First-principles data

crystal  space group  case  method  result
As8Ba3CaCe3Th  R-3m, No. 166  -  r2SCAN+rVV10  computed band gap 0.75 eV
Al3LiSb2Te2  P-4m2, No. 115  temperature: 300  Boltzmann equation in r2SCAN+rVV10  mean phonon thermal conductivity κph at 300 K calculated using r2SCAN with van der Waals corrections 13.8 W/(m K); worst-direction phonon thermal conductivity kph at 300 K (Boltzmann transport, r2SCAN) 5.65 W/(m K); anisotropy factor κ_lat(max)/κ_lat(min) at T = 300 K from the BTE with the r2SCAN meta-GGA 3.17; ⟨Γ/ω⟩ (phonon BTE, r2SCAN, 300 K) 0.44 %; ratio of coherence conductivity κc to total lattice thermal conductivity κL at 300 K (BTE with the r2SCAN functional) 0.39 %
ScV2MoC3H  C2/m, No. 12  (10-2) surface plane  r²SCAN  work function 3.60 eV
Ni3Sc12N12H2  P21/m  -  r²SCAN  shear elastic modulus 143 GPa; Young's modulus 349 GPa
Ge2Os  C2/m, No. 12  -  r2SCAN, intrinsic part, bands filled at 300 K  spin-Hall conductivity (SHC) at the r²SCAN level 11 ħ/e S/cm; collinear spin Hall conductivity from r2SCAN with spins parallel to the spin current 22 ħ/e S/cm
Li2Sn(OH)6·2H2O  P21/c, No. 14  -  the Bethe-Salpeter equation (on r2SCAN's bands, from G0W0's gap)  computed energy of the lowest optically active exciton (with Eg from G0W0) 6.96 eV
B2O7SiSr2  P-421m, No. 113  -  G0W0 with spin-orbit coupling  computed band gap 8.22 eV
O6TaTiY  Pna21, No. 33  -  r²SCAN  density 6.52 g/cm^3; energy above the convex hull of competing phases -10 meV/atom
MoZn2  P63/mmc, No. 194  -  r²SCAN  total magnetic moment per atom 0.00 μB per atom
LaO8SmTa2  C2, No. 5  -  r²SCAN  highest zone-centre vibrational wavenumber excluding the longitudinal-optical (LO) shift 811 cm-1; absolute Raman efficiency of the dominant line in the 120–400 cm⁻¹ window 170.1 10⁻⁹ per cm and steradian; Raman area ratio A_peak/A_total (strongest peak within 120–400 cm⁻¹ over full spectrum) 19 %; Raman efficiency summed over all non-longitudinal modes between 120 and 400 cm⁻¹ 429.9 10⁻⁹ per cm and steradian
Ni8Pt  I4/mmm, No. 139  -  r²SCAN  total magnetic moment per atom 0.73 μB per atom
Cd3HfNa2O6  Fddd, No. 70  -  HSE06  E_f -1.83 eV atom⁻¹
KVWO6  Cc  -  r²SCAN  average volume per atom 14.9 Å³/atom
AlAu3  Pm-3m, No. 221  -  r²SCAN  shear elastic modulus 25 GPa; Young's modulus 71 GPa
Cu4Ga4Si7P12Se4  P1  -  MPB, on r2SCAN with the gap of HSE06  smallest centre-to-centre separation of a waveguide pair at λ = 1310 nm 972 nm
Co2TaGa  Fm-3m  -  r²SCAN  total magnetic moment per atom 0.50 μB per atom
Ir2Ni3O18Pt3Rh4  P3, No. 143  -  r2SCAN+U  bulk elastic modulus 234 GPa
Mo2RuAl4B2  Pmmm  -  r²SCAN  density 6.31 g/cm^3; energy above the convex hull of competing phases 78 meV/atom; cohesive energy per atom 5.42 eV atom⁻¹; density of states at the Fermi level 0.26 per eV per atom
Ag3As12Ge3NaSi3Sn4  R3, No. 146  temperature: 300  Boltzmann equation in PET-MAD, on a structure that the potential relaxed and DFT didn't  average phonon thermal conductivity at 300 K from Boltzmann transport with an ML potential 0.90 W/(m K); lattice contribution to the thermal conductivity at 300 K, maximum over all directions (Boltzmann transport, machine-learnt potential) 0.96 W/(m K); smallest eigenvalue of κ_lat (ML potential, phonon BTE, T = 300 K) 0.78 W/(m K); anisotropy factor κ_lat(max)/κ_lat(min) at T = 300 K from the BTE with MLIP force constants 1.22; orientation-averaged phonon thermal conductivity at 300 K excluding phonon-isotope scattering (BTE with MLIP force constants) 0.90 W/(m K); average phonon linewidth as a percentage of frequency at 300 K from a BTE calculation with a machine learning potential (MLP) 2.16 %
Na5Mn2GaF12  P-1  -  r2SCAN+U  wavenumber of the softest optical phonon 64 cm-1
AsNiY  P63/mmc, No. 194  gap: HSE06, wavelength: 365, period: 100, width: 30, height: 150  Meep, on PBEsol  extinction ratio of the wire-grid polariser at a wavelength of 365 nm 23.8 dB; TM transmittance of the wire-grid polarizer at 365 nm 67 %
BaSr2CaSnSeS4  P1  -  r2SCAN+rVV10  bulk elastic modulus 45 GPa
RhSbTe  P213, No. 198  -  r²SCAN  average volume per atom 22.3 Å³/atom
Al2MnOs3  P-3m1, No. 164  -  r²SCAN  shear elastic modulus 156 GPa; Young's modulus 390 GPa